Calculated properties

According to HSE, sulfur replacing nitrogen (S(N)) (next to 3 Hf and 3 Zr) in monoclinic ZrHf3C3N (space group Cm) (substitution level 1/6) has a substitution energy of 1.5 eV.
At the optB88-vdW level, lithium replacing zinc (Li(Zn)) in orthorhombic Zn2Mg2CsAs3 (space group Pmmm) (substitution level 1/8) (remark: doubtful: it includes the strain energy of another functional's geometry) shows a substitution energy of -0.4 eV.
According to r2SCAN+rVV10, the (110) surface of cesium sodium iron chloride double perovskite (slab thickness = 14.5 Å) has an electron affinity of 5.4 eV.
At the GGA-PBEsol level, tungsten replacing titanium (W(Ti)) in rhombohedral Ti2CGe (space group R-3m) (substitution level 1/14) shows a density of states within about 0.4 eV of the Fermi level of 0.539 states/eV per atom.
According to r²SCAN, SrAu2In (space group R-3m) has a density of states within about 0.4 eV of the Fermi level of 0.440 states/eV per atom.
At the r²SCAN level, the (101) surface of VPt4 (space group I4/m) (9.8 Å film) shows a mean distance to the nearest neighbour of 2.615 Å, a distance between the film's outermost nuclei of 8.933 Å and a shortest distance between two atoms of 2.584 Å.
At the LDA level, KLi2LuSb2 (space group P-3m1) shows a hole mass (harmonic mean over directions) of 0.173 m_e.
At the PET-OMat-S (machine-learned potential) level, tetragonal NiCo4 (space group I4/m) shows a volume of 11 Å³/atom.